Simulation summary

1. HfO2 (space group No. 29), Ta substitutional on Hf (Ta_Hf), overall spin moment 1 μB when the defect charge is 0, 2 μB when it is -1: DD-r2SCAN (remark: such values missed their lab check) 0 K emission peak width (FWHM) for capture of a VBM hole by the -1 charge state 0.56 eV
2. Si, Au–In defect pair (Au_Si–In_Si), overall spin moment 2 μB when the defect charge is 0, 1 μB when it is -1: HISS (remark: the spin is unsure; such values missed their lab check) free-to-bound emission linewidth at 0 K (electron capture in charge state 0) 0.11 eV, 0 K emission peak width (FWHM) for capture of a VBM hole by the -1 charge state 0.11 eV
3. 4H-SiC (space group P63mc), interstitial C, net spin 2 μB at charge 0 and 1 μB at charge -1, in a metastable form at charge 0: HSE06 (remark: such values missed their lab check) 0 K emission peak width (FWHM) for capture of a VBM hole by the -1 charge state 0.48 eV
4. quartz (SiO2) (space group No. 154), Cr substitutional on Si (Cr_Si), overall spin moment 1 μB when the defect charge is +1, 2 μB when it is 0: r2SCAN (remark: such values missed their lab check) free-to-bound emission linewidth at 0 K (electron capture in charge state +1) 0.68 eV
5. β-Si3N4 (space group No. 176), Ir interstitial (Ir_i), overall spin moment 0 μB when the defect charge is -1, 1 μB when it is -2: DD-r2SCAN (remark: one charge is never the lowest (negative U); such values missed their lab check) 0 K emission peak width (FWHM) for capture of a VBM hole by the -2 charge state 0.43 eV